DFT results

crystal, system, method, remark, solution energy (taking up rock-salt BaO and giving off monoclinic HfO2) [eV per Ba], change on doping in the vacuum-level step (face near the dopants minus far face) [eV]
a free-standing (001) film of 6 cation layers cut from monoclinic (P21/c) HfO2, "2×1 cell, bare, doped with 1 Ba for Hf and 1 O vacancy per 53 Å² cell, dopants in the second cation layer", r2SCAN on r2SCAN+rVV10 geometries, not checked against measurements, 0.904, 0.05